DFT results

InPbTe2 in P4/mmm | PET-OMat-S (machine-learned potential) | cell volume per atom 34 Å³/atom
Pt2ZnAg in P4/mmm, neutral zinc-on-platinum antisite defect (Zn_Pt), 32 atoms per supercell, pure elements as reference | PBE (remark: doubtful: it includes the strain energy of another functional's geometry) | formation enthalpy -0.6 eV
TaAl (110) in P4/mmm, 7.9 Å thick film | PBEsol | average nearest-neighbour interatomic distance 2.774 Å | film thickness t from the outermost nuclear positions 6.017 Å | shortest interatomic distance d_min 2.739 Å
Hf2SiSn (010) in P21/m, 7.8 Å thick film | PBEsol | density of electronic states g(E) within roughly 0.2 eV on either side of the Fermi level 0.536 states/eV per atom
GeSi5N8 in Pm, C substituting for N (site 8 of 8), 1 in 24 | r2SCAN | net spin magnetization integrated over the cell 1 μ_B | largest single-site spin moment (m_max) 0.402 μ_B
BiSi2NbO8 (100) in I-4m2, 10.3 Å thick film | PBE | computed Eg^dir 1.769 eV
InGaAs2 in P3m1, (11-20) surface, 10.3 Å film | PBE | valence band maximum below the vacuum level 5.0 eV
HfSSe in Cm, neutral Hf vacancy (next to 3 S and 3 Se), 27-atom cell, from the pure elements | PET-MAD-S 1.6 (machine-learned potential) (remark: doubtful: it includes the strain energy of another functional's geometry) | formation enthalpy 7.0 eV
zinc-blende SiC, tin-on-silicon substitution (Sn_Si), on 1 of 16 sublattice sites | mBJ | computed widest DOS gap near the Fermi level EF 2.317 eV | computed electronic gap between occupied and empty levels 2.317 eV; vs experiment: undoped SiC (3C, F-43m): band gap = 2.36 eV (300 K)
SnSO4 in Pnma, sheet, 2 layers | rev-vdW-DF2 | average nearest-neighbour interatomic distance 1.611 Å | vertical height h between the lowest and highest atoms 9.581 Å | average layer spacing d_avg 4.301 Å
Ba7SrZn4S12 in Pm | PBE | cell volume per atom 27 Å³/atom
NbWTe4 in P-6m2, neutral Nb interstitial, 24-atom cell | rev-vdW-DF2 | greatest distance moved by any host atom 1.114 Å
alpha-Si3N4 in P31c, sulfur-on-nitrogen substitution (S_N) (site 4 of 4), on 1 of 16 sublattice sites | PBEsol (remark: doubtful: the moment doesn't fit the electron count, so bands are partly filled on this k-mesh) | net spin magnetization integrated over the cell 0.753 μ_B | largest single-site spin moment (m_max) 0.043 μ_B
wurtzite AlN (10-10), 13.5 Å thick film | PBE (remark: doubtful: it includes the strain energy of another functional's geometry) | γ_surf 2.2 J/m2
ZrSiO4 in I41/amd | LAK | computed bandgap 5.4 eV; vs experiment: band gap = 6.5 eV (body-centred tetragonal, approximate experimental value)
HfZr5N6 in Pmmm, carbon-on-nitrogen substitution (C_N) (site 4 of 4), on 1 of 12 sublattice sites | AM05 | density of electronic states g(E) within roughly 0.4 eV on either side of the Fermi level 0.290 states/eV per atom